Simulation summary

Li6MgTiN4 in P-43m (temperature: 300) was studied in r²SCAN, where its phonon thermal conductivity κ$_{ph}$ in the direction where it is highest, from the Boltzmann equation with r2SCAN at room temperature equals 11.82 W/(m·K), its isotope-pure κ$_{ph}$ at room temperature, averaged over directions (BTE, r2SCAN) equals 12.03 W/(m·K), its fractional four-phonon contribution to the inverse lifetime of heat-carrying phonons at room temperature from Boltzmann transport theory at the r2SCAN level equals 9 % and its r2SCAN BTE mean free path Λ$_{50}$ at 50% thermal conductivity accumulation at room temperature equals 28.1 nm.
(AsI$_{3}$)(PI$_{3}$) in No. 146 was studied in a switching path (energies and Berry phases in r2SCAN+rVV10), where its ideal switching field equals 15.2 MV/cm.
LiYCl$_{2}$ in No. 194 was studied in r2SCAN+rVV10, where its frequency of the softest optical mode at the Brillouin-zone center equals 55 cm^-1 and its maximum zone-center phonon frequency with LO-TO splitting equals 389 cm^-1.
YZnSi in No. 187 (wavelength: 510, thickness: 10) was studied in r2SCAN+rVV10, where its chroma equals 6, its solar absorptance α$_{s}$ (flat surface) equals 53 %, its daylight transmittance at a film thickness of 10 nm equals 30 %, its width of the energy window where the principal components of Re ε differ in sign equals 0.00 eV and its reflectance difference between polarizations at 510 nm equals 12 points.
Within the Bethe-Salpeter equation (on r2SCAN's bands), PdZrCl8 in P2 is found to have an E$_{b}$^BSE (lowest singlet exciton) of 1.450 eV, a splitting between the lowest singlet exciton and the first bright exciton of 861 meV, a total oscillator strength per unit volume of the lowest-energy bright exciton of 0.10 per nm³, a polarization-maximized oscillator strength of the lowest bright excitonic transition of 0.3 per nm³ and a singlet–triplet energy gap ΔE$_{ST}$ of 416.5 meV.
Within r²SCAN, V$_{14}$RuAs in No. 221 is found to have a ρ of 6.97 g cm⁻³, an energy relative to competing phases of 48 meV/atom, an E$_{coh}$ of 4.84 eV per atom and an electronic density of states at the Fermi level N(E$_{F}$) of 1.12 per eV per atom.
Within G₀W₀@r2SCAN (with r2SCAN's spin-orbit coupling added), tellurium(IV) oxide in No. 19 is found to have a theoretical spin-orbit-corrected G0W0 minimum direct gap of 4.73 eV and a theoretical ΔE$_{g}$ (direct minus fundamental, SOC-corrected G0W0) of 0.13 eV.
Within r2SCAN+rVV10, La$_{2}$SiBr$_{2}$ in No. 12 is found to have a ρ of 4.91 g cm⁻³, an energy relative to competing phases of 58 meV/atom, an E$_{coh}$ of 4.84 eV per atom and an electronic density of states at the Fermi level N(E$_{F}$) of 0.38 per eV per atom.
Within r2SCAN+rVV10, Cs3Ge3BrCl8 in Amm2 is found to have a ρ of 3.53 g cm⁻³, an energy relative to competing phases of 5 meV/atom and an E$_{coh}$ of 3.32 eV per atom.
P$_{8}$S$_{3}$ in No. 146 was studied in r2SCAN+rVV10 with independent particles and HSE06's gap, where its high-frequency dielectric constant ε$_{∞}$ in the independent-particle approximation equals 6.18, its difference in optical absorption threshold between polarizations equals 0.06 eV, its photovoltaic efficiency limit for an absorber thickness of 500 nm equals 8.4 % and its α at λ = 589 nm equals 0.00 per μm.
Within r2SCAN+rVV10, NaInSe$_{2}$ in No. 122 is found to have a ρ of 4.18 g cm⁻³, an energy relative to competing phases of 42 meV/atom and an E$_{coh}$ of 3.27 eV per atom.
TiLi3RbSe4 in P-43m, cubic was studied in r2SCAN+rVV10, where its total magnetic moment per atom equals 0.00 μB/atom.
Within r²SCAN, Li2HfH4 in R-3m is found to have a V/N of 8.8 Å³/atom.
mercury(II) metavanadate in No. 12 was studied in an independent-particle absorption spectrum (r2SCAN, shifted to HSE06's gap), where its high-frequency dielectric constant ε$_{∞}$ in the independent-particle approximation equals 4.94, its ν$_{d}$ equals 18.3, its difference in optical absorption threshold between polarizations equals 0.08 eV and its theoretical optical absorption edge minus bandgap equals 0.11 eV.
Within r2SCAN+rVV10, LuAuO2 in R-3m is found to have a total magnetic moment per atom of 0.00 μB/atom.
marcasite-type osmium diantimonide (temperature: 300) was studied in Boltzmann equation in r2SCAN, where its r2SCAN BTE lattice thermal conductivity at room temperature, averaged over x, y and z equals 25.50 W/(m·K).
Na$_{5}$Br$_{4}$Cl in No. 166 was studied in r²SCAN, where its V/N equals 25.4 Å³/atom.
Ho$_{2}$CdSb$_{4}$ in No. 115 was studied in r2SCAN+rVV10, where its ρ equals 8.05 g cm⁻³, its energy relative to competing phases equals 61 meV/atom and its electronic density of states at the Fermi level N(E$_{F}$) equals 0.33 per eV per atom.
Within derived from G₀W₀@r2SCAN (with r2SCAN's spin-orbit coupling added), SrP in No. 189 is found to have a theoretical absolute deviation of the G0W0 bandgap with spin-orbit coupling from 0.8 eV of 0.73 eV.
Na$_{2}$PdH$_{2}$ in No. 139 was studied in PBEsol, where its product λ⟨ω²⟩ of EPC constant and mean square phonon frequency equals 525 meV² and its Allen–Dynes logarithmic average frequency equals 29.3 meV.
Mo$_{4}$PdP$_{5}$ in No. 194 was studied in PBEsol, where its V/N equals 14.3 Å³/atom.
CdIn2Se4 in R-3m was studied in HSE06+D3, where its heat of formation equals -0.63 eV per atom.
Within r²SCAN, ilmenite sodium metaantimonate is found to have an electron effective mass m* of 0.42 mₑ.
CsNbMoO$_{6}$ in No. 9 was studied in r²SCAN (remark: without LO-TO splitting), where its highest-frequency Γ mode without LO–TO splitting equals 946 cm^-1.
Within r²SCAN, Na$_{2}$PbMgO$_{4}$ in No. 10 is found to have a static dielectric constant used in the polaron calculation of 10.6.
Within r2SCAN+U, Sr2CrSbO6 in C2/m is found to have a total magnetic moment per atom of 0.00 μB/atom.
BiSnBr in P3m1 was studied in optB86b-vdW, where its V/N equals 38.7 Å³/atom.
Mg2Pd in I4/mmm was studied in r²SCAN, where its V/N equals 17.8 Å³/atom.
Lu2CBr2 in R-3m was studied in HSE06+D3, where its V/N equals 21.4 Å³/atom.
CsLiCl$_{2}$ in No. 129 was studied in r²SCAN, where its ion-clamped dielectric constant equals 2.54, its frequency of the softest optical mode at the Brillouin-zone center equals 33 cm^-1, its maximum zone-center phonon frequency with LO-TO splitting equals 409 cm^-1 and its average frequency ω$_{avg}$ of the polar lattice vibrations equals 98 cm^-1.
Na2LuInO4 in C2/m (start: r²SCAN) was studied in GW (G₀W₀@r2SCAN), where its theoretical electronic band gap equals 4.82 eV.
Within r2SCAN, averaged at 300 K, SrBi$_{2}$Sb$_{2}$O$_{9}$ in No. 139 is found to have an average hole effective mass of 1.96 mₑ.